First-principles data

compound  functional  remark  bond strength (BDE, 0 K) [eV]
gas-phase dissociation SnCl3(NMe2) → SnCl3 + NMe2  PBE0-D3(BJ)//ωB97X-D3(BJ)  not checked against measurements  2.33
gas-phase LaH homolysis to La and H  PBE0-D3(BJ)//ωB97X-D3(BJ)  not checked against measurements; includes a large, rough spin-orbit shift; an atom's spin-orbit lowering may be too small  2.61
the gas-phase dissociation Ru(allyl)I(CO)2 → Ru(allyl)(CO)2 + I  r2SCAN-D4//ωB97X-D3(BJ)  not checked against measurements  2.25
gas-phase TeF homolysis to Te and F  B2GP-PLYP-D3(BJ)//ωB97X-D3(BJ)  not checked against measurements  3.43